Ag1 Al1 Cd1 Cu1 Se4 in I-4, tetragonal
functional: r2SCAN+rVV10
energy width ΔE of the transparent range above the lowest plasmon resonance: 0.78 eV
hyperbolic bandwidth: 0.00 eV
chroma in the L*a*b* color space: 11
CIE L*: 44
redness (a*): 1
b*: -11

Dy1 O4 Sr3 in C2/m, monoclinic
functional: r2SCAN+rVV10
energy width ΔE of the transparent range above the lowest plasmon resonance: 2.91 eV
hyperbolic bandwidth: 0.00 eV
chroma in the L*a*b* color space: 92
CIE L*: 55
redness (a*): 52
b*: 76

S1 Te2 Zr1 in P2<sub>1</sub>/m, monoclinic
functional: r2SCAN+D4
energy width ΔE of the transparent range above the lowest plasmon resonance: 0.00 eV
visible light transmittance of a film 10 nm thick: 25 %
hyperbolic bandwidth: 0.14 eV
chroma in the L*a*b* color space: 6
CIE L*: 73
redness (a*): -5

Ca3Ta4N8 in R-3m
functional: r2SCAN
energy width ΔE of the transparent range above the lowest plasmon resonance: 0.82 eV
hyperbolic bandwidth: 0.09 eV
chroma in the L*a*b* color space: 15
CIE L*: 54
redness (a*): -4
b*: -14

Li1 Mg1 O3 Ta1 in Imm2, orthorhombic
functional: r2SCAN+rVV10
energy width ΔE of the transparent range above the lowest plasmon resonance: 2.93 eV
hyperbolic bandwidth: 3.02 eV
chroma in the L*a*b* color space: 15
CIE L*: 83
redness (a*): -5
b*: 14

Bi2 Ca11 O11 in Pmna, orthorhombic
functional: r2SCAN
energy width ΔE of the transparent range above the lowest plasmon resonance: 0.00 eV
hyperbolic bandwidth: 0.56 eV
chroma in the L*a*b* color space: 26
CIE L*: 66
redness (a*): 3
b*: 26

Ba2SrC6F5 in P3m1
functional: r2SCAN
energy width ΔE of the transparent range above the lowest plasmon resonance: 1.61 eV
hyperbolic bandwidth: 1.85 eV
chroma in the L*a*b* color space: 72
CIE L*: 56
redness (a*): 40
b*: 60

Al1 B6 Be12 in C2/m, monoclinic
functional: r2SCAN
energy width ΔE of the transparent range above the lowest plasmon resonance: 0.89 eV
hyperbolic bandwidth: 0.00 eV
chroma in the L*a*b* color space: 90
CIE L*: 88
redness (a*): -9
b*: 90

Hf5 N8 Sc2 in Immm, orthorhombic
functional: r2SCAN
energy width ΔE of the transparent range above the lowest plasmon resonance: 0.00 eV
hyperbolic bandwidth: 0.00 eV
chroma in the L*a*b* color space: 23
CIE L*: 40
redness (a*): 11
b*: -20

CaLuHf2N4 in Imma
functional: r2SCAN
energy width ΔE of the transparent range above the lowest plasmon resonance: 0.94 eV
hyperbolic bandwidth: 0.00 eV
chroma in the L*a*b* color space: 30
CIE L*: 32
redness (a*): 4
b*: -30

Ba7 Cs1 Nb4 O24 Ta4 in P4mm, tetragonal
functional: r2SCAN
energy width ΔE of the transparent range above the lowest plasmon resonance: 2.69 eV
hyperbolic bandwidth: 0.00 eV
chroma in the L*a*b* color space: 70
CIE L*: 44
redness (a*): 64
b*: 30

LiZr4N5 in I4/m
functional: r2SCAN
energy width ΔE of the transparent range above the lowest plasmon resonance: 0.08 eV
hyperbolic bandwidth: 0.01 eV
chroma in the L*a*b* color space: 37
CIE L*: 54
redness (a*): 36
b*: 7

Ho1 Mg2 S3 in P-3m1, trigonal
functional: r2SCAN+rVV10
energy width ΔE of the transparent range above the lowest plasmon resonance: 0.15 eV
hyperbolic bandwidth: 1.05 eV
chroma in the L*a*b* color space: 14
CIE L*: 43
redness (a*): 13
b*: -4

H2 N2 W1 in P-3m1, trigonal
functional: r2SCAN
energy width ΔE of the transparent range above the lowest plasmon resonance: 0.00 eV
hyperbolic bandwidth: 0.49 eV
chroma in the L*a*b* color space: 7
CIE L*: 75
redness (a*): 3
b*: 6

Cs8O in I4/m
functional: r2SCAN
energy width ΔE of the transparent range above the lowest plasmon resonance: 9.69 eV
hyperbolic bandwidth: 0.00 eV
chroma in the L*a*b* color space: 49
CIE L*: 58
redness (a*): 9
b*: 49

TaW2O7F2 in C2
functional: r2SCAN
energy width ΔE of the transparent range above the lowest plasmon resonance: 1.82 eV
hyperbolic bandwidth: 0.18 eV
chroma in the L*a*b* color space: 13
CIE L*: 30
redness (a*): -1
b*: -13

La1 Nb3 O12 Sr3 Ti1 in R-3m, rhombohedral
functional: r2SCAN
energy width ΔE of the transparent range above the lowest plasmon resonance: 2.58 eV
hyperbolic bandwidth: 0.00 eV
chroma in the L*a*b* color space: 73
CIE L*: 55
redness (a*): 35
b*: 65

Cu3 Na2 Se3 in Cmcm, orthorhombic
functional: r2SCAN+rVV10
energy width ΔE of the transparent range above the lowest plasmon resonance: 1.42 eV
hyperbolic bandwidth: 1.47 eV
chroma in the L*a*b* color space: 16
CIE L*: 34
redness (a*): 3
b*: -16

NH4WO3 in P-4m2
functional: r2SCAN
energy width ΔE of the transparent range above the lowest plasmon resonance: 1.54 eV
hyperbolic bandwidth: 0.00 eV
chroma in the L*a*b* color space: 110
CIE L*: 80
redness (a*): 17
b*: 108

Sc17CO6N10 in C2/m
functional: r2SCAN
energy width ΔE of the transparent range above the lowest plasmon resonance: 0.40 eV
chroma in the L*a*b* color space: 26
redness (a*): 16
plasma energy (minimum over polarisation directions): 3.92 eV
ω<sub>p</sub>,mid/ω<sub>p</sub>,max (principal values): 0.82
integrated solar absorptance A<sub>sol</sub> of an optically flat surface: 47 %

Li2 O3 Ta1 in Immm, orthorhombic
functional: r2SCAN+rVV10
energy width ΔE of the transparent range above the lowest plasmon resonance: 2.29 eV
hyperbolic bandwidth: 2.19 eV
chroma in the L*a*b* color space: 11
CIE L*: 65
redness (a*): -4
b*: 10

K12 O6 W1 in R-3, rhombohedral
functional: r2SCAN
energy width ΔE of the transparent range above the lowest plasmon resonance: 2.46 eV
hyperbolic bandwidth: 0.00 eV
chroma in the L*a*b* color space: 60
CIE L*: 53
redness (a*): 19
b*: 57

La8 Mg2 P3 S6 in R-3m, rhombohedral
functional: r2SCAN+rVV10
energy width ΔE of the transparent range above the lowest plasmon resonance: 0.00 eV
hyperbolic bandwidth: 0.00 eV
chroma in the L*a*b* color space: 16
CIE L*: 43
redness (a*): 7
b*: -14

cubic SrCuO<sub>3</sub>
functional: r2SCAN
energy width ΔE of the transparent range above the lowest plasmon resonance: 3.57 eV
hyperbolic bandwidth: 0.00 eV
chroma in the L*a*b* color space: 1
CIE L*: 83
redness (a*): 0.00
b*: 1